First-principles data

Within PBEsol, ordered Ge0.1Si0.9 (Cm, #8) (+2% [010] uniaxial strain, lateral dimensions fixed) is found to have an electron band mass of 0.29 m_0.

Within PBEsol, ZrCdO3 (R3c, #161) ((10-10) in-plane biaxial strain of +1%) is found to have an electron band mass of 0.41 m_0.

Cd6S5Se (P3m1, #156) was studied in TASK, where its electron band mass equals 0.20 m_0.

Within LDA+U, FeNa2O3 (Cmc2_1, #36) ((001) in-plane biaxial strain of -0.5%) (remark: doubtful) is found to have an electron band mass of 7.62 m_0.